DFT results

KGeP (R3m, rhombohedral); SG4; E_f: -0.3 eV per atom